At the r²SCAN level, ZrTiNb6 [R-3m] (remark: the magnetic order is undecided) shows a magnetization M of 0.18 μB/atom. According to r²SCAN, Na3Li2Ir3N3 [P-62m] has a magnetization M of 0.00 μB/atom. According to r²SCAN, MgV₅H₆ [C2/m, no. 12] has a magnetization M of 0.00 μB/atom. At the r²SCAN level, Cd₂SnAs₂ [P-3m1, no. 164] shows a magnetization M of 0.00 μB/atom. At the r²SCAN level, RbAlTiO₄ [Pna2₁, no. 33] shows a magnetization M of 0.00 μB/atom. At the r2SCAN+rVV10 level, Nb₂WO₇F [Cmmm, no. 65] shows a magnetization M of 0.00 μB/atom. According to r2SCAN+rVV10, LiSrBi₂Br [Cmcm, no. 63] has a magnetization M of 0.00 μB/atom. At the r2SCAN+rVV10 level, Co₂Ge₃Te₃ [R-3, no. 148] shows a magnetization M of 0.00 μB/atom. According to r2SCAN+rVV10, PbThTe [I4/mmm, no. 139] has a magnetization M of 0.00 μB/atom. According to PBE, La₂BI₂ [P-3m1, no. 164] has a magnetization M of 0.20 μB/atom. According to r²SCAN, SnSi₂N₄ [Fd-3m, no. 227] has a magnetization M of 0.00 μB/atom. According to HSE06, Na2HfWO6 [R-3] has a magnetization M of 0.00 μB/atom.